Computed values

## Zn₂Au₂LaBa (P-3m1), Ga(Zn) defect, sublattice concentration 1/8
r²SCAN+SOC results
ΔE_sub: -0.3 eV

## AlRh₅Ti₄ (P4/mmm)
PET-OMAD-S (machine-learned potential) results
lowest zone-centre optic mode frequency (negative when imaginary): 52.22 cm-1

## SnAg₆Sb (P-6m2)
HSE06 results
remark: doubtful: it includes the strain energy of another functional's geometry
formation energy: 0.0 eV atom⁻¹

## dinickel germanide (Ni₂Ge) (P-62m)
LDA results
D(E) averaged from about 0.4 eV below to about 0.4 eV above E_F: 0.473 states/eV per atom

## CdInBr₃ (Pnma), Se(Br) defect (2-fold site), sublattice concentration 1/24
PBEsol results
cell spin magnetic moment: 1 Bohr magnetons
highest spin moment of any atom: 0.250 Bohr magnetons

## SnCdSeTe (R3m), neutral Te(Se) defect, cell size N_atoms = 28
rev-vdW-DF2 results
D(E) averaged from about 0.4 eV below to about 0.4 eV above E_F: 0.190 states/eV per atom

## CoCdC₂O₆ (R-3), N(O) defect, sublattice concentration 1/24
r2SCAN results
a-axis length: 4.786 angstrom
unit-cell edge length c: 15.57 angstrom
average distance from the dopant site to its nearest neighbor: 1.329 angstrom
atomic volume change ΔΩ/Ω_0: -0.175 %

## Pt₆HfSc (P4/mmm)
r2SCAN results
D(E) averaged from about 0.4 eV below to about 0.4 eV above E_F: 0.431 states/eV per atom

## NiPtO₂ (R-3m), (11-20) slab, slab thickness = 7.1 Å
PBEsol results
remark: not the ground state; doubtful
electron spin polarization in an energy window around E_F: 23.68 %

## Ti4N (Pm-3m)
PBEsol results
Poisson's ratio (Hill): 0.275
polycrystalline longitudinal sound velocity: 7.727 km/s
shear sound speed (polycrystalline): 4.308 km/s
θ_D^el: 592.7 K

## Au₂PdMg₈ (Immm), (001) slab, slab thickness = 6.2 Å
r2SCAN results
WF: 3.8 eV

## MoTaN (P4/nmm), Mg(Mo) defect, sublattice concentration 1/8
r2SCAN results
ΔE_sub: 1.8 eV

## Ge₄RuP₄ (P1), As(P) defect (site 4 of 4), sublattice concentration 1/16
CAM-B3LYP results
calculated largest eigenvalue gap in the neighborhood of the Fermi level: 4.571 eV
calculated highest occupied to lowest unoccupied eigenvalue gap: 4.571 eV

## PdCsCl₃ (Ibam), (110) slab, slab thickness = 8.3 Å
r2SCAN results
valence band maximum below the vacuum level: 5.9 eV

## ZrHfSrBaO₆ (P2₁), Sc(Ba) defect, sublattice concentration 1/4
LDA results
remark: doubtful
cell spin magnetic moment: 0.478 Bohr magnetons
highest spin moment of any atom: 0.256 Bohr magnetons

## Cr (Pm-3n), V substituting for Cr (14-fold site), 1 in 32
r²SCAN-L results
D(E) averaged from about 0.4 eV below to about 0.4 eV above E_F: 0.795 states/eV per atom

## Al₃Ga₃P₅Sb (P3m1), neutral Vac(Ga) defect (site 1 of 3), 36-atom cell, chemical potentials of the pure elements
LDA results
remark: doubtful: it includes the strain energy of another functional's geometry
defect formation energy: 4.0 eV

## IrRhCuSi (F-43m), Pd substituting for Cu, 1 in 8
r2SCAN results
a-axis length: 5.884 angstrom
average of the 8 shortest interatomic distances from the doping site: 2.612 angstrom
atomic volume change ΔΩ/Ω_0: 1.225 %

## In₄BSb₅ (Cm)
PBEsol results
D(E) averaged from about 0.4 eV below to about 0.4 eV above E_F: 0.086 states/eV per atom

## PtIrBaO₆ (P312), (11-20) slab, slab thickness = 10.6 Å
optB88-vdW results
remark: doubtful: it includes the strain energy of another functional's geometry
E_surf: 1.2 J/m2

## gadolinium vanadate (GdVO₄) (I4₁/amd), Lu(Gd) defect, sublattice concentration 1/6
HSE06 results
calculated largest eigenvalue gap in the neighborhood of the Fermi level: 4.554 eV
calculated highest occupied to lowest unoccupied eigenvalue gap: 4.554 eV
cell spin magnetic moment: 35 Bohr magnetons
highest spin moment of any atom: 6.947 Bohr magnetons

## ZrTl₂Br₆ (R-3), isolated sheet, N = 3 layers
HISS+SOC results
calculated band-gap energy: 4.0 eV

## CoFeLaB₂ (I-4m2), neutral Vac(La) defect, 25-atom cell, chemical potentials of the pure elements
HSE06 results
remark: doubtful: it includes the strain energy of another functional's geometry
defect formation energy: 4.0 eV

## LaH₂I (R-3m), isolated sheet, layer number N = 1
HSEsol results
calculated band-gap energy: 2.9 eV